| formula | symmetry | system | theory | remark | result | experimental value |
|---|---|---|---|---|---|---|
| AuCdY | P4/mmm, No. 123 | - | DFT-LDA | - | DOS near E_F (about ±0.4 eV) 0.473 states/eV per atom | - |
| L12 Co3Ti | - | - | DFT-LDA | - | DOS near E_F (about ±0.4 eV) 1.384 states/eV per atom; maximum site-projected spin moment 0.000 μB | - |
| antiperovskite Sc3InN | Pm-3m | - | DFT (PBEsol) | - | DOS near E_F (about ±0.4 eV) 0.452 states/eV per atom | - |
| Hf4AgHgN2 | P-6m2 | 1 + 1 superlattice | r2SCAN+SOC | - | DOS near E_F (about ±0.4 eV) 0.387 states/eV per atom | - |
| Ni3Sn | Pmmn | - | r2SCAN meta-GGA | - | DOS near E_F (about ±0.4 eV) 0.841 states/eV per atom | - |
| As2CuLaNaNi | P-6m2, No. 187 | 2:2 superlattice | DFT (PBEsol) | - | DOS near E_F (about ±0.4 eV) 0.528 states/eV per atom; Hill-averaged shear modulus G_H 35.06 GPa; VRH Young's modulus 86.97 GPa; second-order elastic constant C11 157.2 GPa; second-order elastic constant C12 68.55 GPa; second-order elastic constant C13 25.73 GPa | - |
| Fe2Mn2NbTa | Pmma, No. 51 | 2:2 superlattice | DFT (PBEsol) | - | DOS near E_F (about ±0.4 eV) 1.408 states/eV per atom | - |
| A15 AlNb3 | - | - | r2SCAN meta-GGA | - | DOS near E_F (about ±0.4 eV) 1.221 states/eV per atom | - |
| TaTiW2 | P4/mmm, No. 123 | 1:1 superlattice | DFT-LDA | - | DOS near E_F (about ±0.4 eV) 1.097 states/eV per atom | - |
| GeSc2Te | R-3m, No. 166 | - | WC | - | DOS near E_F (about ±0.4 eV) 0.237 states/eV per atom | - |
| MoTi | Pmma, No. 51 | 2:2 superlattice | r2SCAN meta-GGA | - | DOS near E_F (about ±0.4 eV) 1.242 states/eV per atom | - |
| LaPtGe2 | Cmcm | - | HSEsol | - | DOS near E_F (about ±0.4 eV) 0.282 states/eV per atom | - |
| Ag3Pt2Ti3 | R-3m, No. 166 | 2:2 superlattice | vdW-DF-cx | doubtful | DOS near E_F (about ±0.4 eV) 0.999 states/eV per atom | - |
| B2C2Co4DyLa | Amm2, No. 38 | 1:1 superlattice | HSE06 hybrid DFT | not the ground state | DOS near E_F (about ±0.4 eV) 0.264 states/eV per atom; spin polarization near E_F 8.46 %; maximum site-projected spin moment 5.066 μB | - |
| BiCdSbZn2 | P3m1, No. 156 | 3:3 superlattice | r2SCAN meta-GGA | - | DOS near E_F (about ±0.4 eV) 0.266 states/eV per atom | - |
| B2CNi2Y | I4/mmm, No. 139 | - | DFT (PBEsol) | - | DOS near E_F (about ±0.4 eV) 0.417 states/eV per atom | - |
| V3Mo3Si2 | R32 | 1 + 1 superlattice | rVV10 | - | DOS near E_F (about ±0.4 eV) 0.511 states/eV per atom | - |
| As2BaIn4P2Sr3 | I4mm, No. 107 | 1:1 superlattice | SCAN+rVV10 | - | DOS near E_F (about ±0.4 eV) 0.276 states/eV per atom | - |
| CaYSeS | P4/mmm | 1 + 1 superlattice | rMS-RPBEl | - | DOS near E_F (about ±0.4 eV) 0.297 states/eV per atom | - |
| Mo2CoPt | I4/mmm | - | BEEF-vdW | - | DOS near E_F (about ±0.4 eV) 0.898 states/eV per atom | - |
| In3Ni4Sn3 | P2/c, No. 13 | 2:2 superlattice | HSE06 hybrid DFT | - | DOS near E_F (about ±0.4 eV) 0.293 states/eV per atom | - |
| NTa | P63/mmc, No. 194 | - | r2SCAN-L | - | DOS near E_F (about ±0.4 eV) 0.168 states/eV per atom | - |
| Ga2Y | C2/m, No. 12 | - | v2-sregTM | - | DOS near E_F (about ±0.4 eV) 0.457 states/eV per atom | - |
| AlB2-type NbB2 | P6/mmm | - | r2SCAN meta-GGA | - | DOS near E_F (about ±0.4 eV) 0.332 states/eV per atom; Hill-averaged shear modulus G_H 211.3 GPa; VRH Young's modulus 512.2 GPa; second-order elastic constant C11 610.6 GPa; second-order elastic constant C12 122.0 GPa; second-order elastic constant C13 192.0 GPa | Young's modulus = 630 GPa |